Crystal & Symmetry & Case & Theory & Result & experimental value \\
\hline
CoPd & P-3m1 & (10-10) surface, film 9.1 angstroms in thickness & vdW-DF2 & calculated band gap 0.00 eV & bulk Pd0.5Co0.5 (alloy): band gap = 0 eV (metallic, no gap) \\
CdF2 & I4/mmm & O dopant on a F site (O_F), biaxial ε∥ = -1.2% on (001), 4.17% O & DFT (PBEsol) & net spin moment of the cell 1 μB; largest spin moment on one atom 0.696 μB & - \\
Cd2HgS2Se & Cm & (010) surface, film 8.3 angstroms in thickness & HSE06@PBE & ionization potential 6.36 eV & - \\
C40 TaSi2 & P6222 & (0001) surface, film 10.9 angstroms in thickness & vdW-DF-cx & density of states within about 0.2 eV of the Fermi level 0.713 states/eV per atom & - \\
ordered Ge0.5SiSn0.5C & P3m1 & P dopant on a Si site (P_Si) (next to 4 C), on 1 of 8 sublattice sites & PET-OMat-S (machine-learned potential) & substitution energy 1.46 eV & - \\
HgPBr & Cm & nanosheet, 3-layer-thick film & PBE+D3(BJ) & cleavage energy 0.45 J/m² & - \\
ordered Hf0.5Ti0.5O2 & C2/m & (100) surface, film 15.4 angstroms in thickness & r²SCAN+rVV10 & calculated band gap 2.62 eV & Hf0.5Ti0.5O2 (orthorhombic, Pbcn): optical gap = 3.42 eV (film, as deposited, indirect allowed transition, XPS Hf:Ti 0.48:0.52, optical absorption) \\
ordered Mg0.5Zn0.5Te & R3m & - & DFT (PBEsol) & calculated widest gap near the Fermi level 1.420 eV; calculated gap between filled and empty levels 1.420 eV & - \\